{"formula": "Ir2ZnSi", "sg": "Fm-3m, no. 225", "xc": "DFT-r2SCAN", "magnetic moment [μ_B/atom]": 0.0}
{"formula": "NaHf4N5", "sg": "Immm", "xc": "DFT-r2SCAN", "magnetic moment [μ_B/atom]": 0.0}
{"formula": "Ba2BiFeS5", "sg": "Pnma, no. 62", "xc": "r2SCANh", "magnetic moment [μ_B/atom]": 0.0}
{"formula": "InSiSe3", "sg": "R-3, no. 148", "xc": "r2SCAN+rVV10", "magnetic moment [μ_B/atom]": 0.0}
{"formula": "BaPt2In3", "sg": "Cmcm, no. 63", "xc": "DFT-r2SCAN", "magnetic moment [μ_B/atom]": 0.0}
{"formula": "Bi4Te3S3", "sg": "R3m", "xc": "r2SCAN+D4", "magnetic moment [μ_B/atom]": 0.0}
{"formula": "λ-manganese dioxide", "xc": "r2SCAN+U", "magnetic moment [μ_B/atom]": 1.0}
{"formula": "Rh4GeSb3", "sg": "Pm, no. 6", "xc": "r2SCAN+rVV10", "magnetic moment [μ_B/atom]": 0.0}
{"formula": "Sc4Al2N", "sg": "Cmmm, no. 65", "xc": "r2SCAN+rVV10", "magnetic moment [μ_B/atom]": 0.0}
{"formula": "Zr8C4O", "sg": "P-4m2, no. 115", "xc": "DFT-r2SCAN", "magnetic moment [μ_B/atom]": 0.0}
{"formula": "CaLa5Sn3", "sg": "Pnma, no. 62", "xc": "DFT-r2SCAN", "magnetic moment [μ_B/atom]": 0.6}
{"formula": "Mg2CdSe3", "sg": "C2/m", "xc": "r2SCAN+rVV10", "magnetic moment [μ_B/atom]": 0.0}